Computed values

When the gas-phase dissociative ionization e⁻ + GaMe2(NMe3) → GaMe2 + NMe3⁺ + 2 e⁻ is calculated with PBE0-D3(BJ)//ωB97X-D3(BJ) (remark: not checked against measurements), the thermochemical threshold Eth(0 K) is 8.28 eV. We ran r2SCAN meta-GGA on an O atom (bonded to 2 Ga and 1 Zn; 3.42 Å from the defect) at interstitial H (charge +1; as a hydroxyl; nearest metals Ga at 2.6 Å, In at 2.6 Å, Zn at 2.6 Å, Zn at 2.9 Å and Ga at 3.2 Å) in amorphous form of InGaZnO4 (remark: not checked against measurements; a learned potential made the glass; includes a lasting rearrangement of the glass; without the cell's charged background, about 0.2 eV higher per unit of positive charge; with the core hole its sign may differ) and found that its initial-state O 1s core-level shift (CLS) from the mean O binding energy in the defect-free film is 0.25 eV and its initial-state O 1s core-level binding energy shift relative to the same atom in the defect-free structure is -0.21 eV. When an O atom (bonded to 2 In and 2 Zn; 3.90 Å from the defect) at an O vacancy (charge 0; the missing O was bonded to 2 In and 1 Zn; nearest metals In at 2.0 Å, Zn at 2.1 Å, In at 2.6 Å, In at 2.7 Å and Ga at 3.4 Å) in amorphous InGaZnO_x (In/Ga/Zn molar ratio 3/1/1) is calculated with r2SCAN meta-GGA (remark: not checked against measurements; a learned potential made the glass; it may ionize in a larger cell; with the core hole its sign may differ), the initial-state O 1s core-level shift (CLS) from the mean O binding energy in the defect-free film is -0.24 eV and the initial-state O 1s core-level binding energy shift relative to the same atom in the defect-free structure is 0.01 eV. We ran r2SCAN+rVV10 on the ligand transfer F* + NbCl5 → Cl* + NbFCl4, which hands Cl to a top Al atom (originally bonded to 3 O and 3 F) on fluorine-passivated α-Al2O3(0001) with 15.3 fluorine atoms per nm² (surface unit cell of 1.37 nm²) (remark: the saddle covers only part of the step) and found that its difference in zero-point energy between the transition state and the adsorbed state (TS minus adsorbed) is -0.02 eV and its ZPE correction to the transition-state energy (vs. separated reactants) is -0.01 eV. When interstitial F next to interstitial H in alpha-quartz SiO2 [P3221] (charge +1, spin 1/2, about C1 symmetry, nucleus: H with 1 O at 1.01 Å, part of the defect, 4.11 Å from the atom with the most spin) is calculated with HSE06 hybrid DFT (remark: HSE06, which gave the structure, may spread the hole too far), the ¹H principal hyperfine coupling constant (smallest in magnitude) is -0.02 MHz, the ¹H hyperfine parameter A2 (principal values ordered by magnitude) is -0.41 MHz and the strongest principal component of the ¹H hyperfine interaction is 3.08 MHz. We ran HSE06 hybrid DFT on extra O atom at an interstitial site near the amorphous HfO2/amorphous InGaZn4O7 interface (3.3 Å into the amorphous InGaZn4O7 from interface 1, bonded to 1 O + 2 Zn at charge 0, bonded to 1 Hf + 3 Zn at charge -2) (remark: one site in one model; includes a wider rearrangement of the stack; the defect moves or rebonds away from this site; not converged with the cell's size; its depth differs with its charge; this method missed its lab check; includes rebonding) and found that its ΔQ (0/-2) is 17.8 amu^½ Å. We ran PBE0-D3(BJ)//ωB97X-D3(BJ) on gaseous Ru(Me-amd)(CO) (name: carbonyl(N,N'-dimethylacetamidinato)ruthenium) and found that its quartet–doublet electronic energy gap (EQ − ED) is 0.33 eV. We ran HSE06 hybrid DFT on an O vacancy with 2 N in place of 2 O beside it near the interface of amorphous SiO2 on amorphous InGaZnO4 (model 2) (6.6 Å into the amorphous InGaZnO4 from interface 1) (remark: one site in one model) and found that its net magnetic moment (spin only) in charge state +4 is 0.00 Bohr magnetons.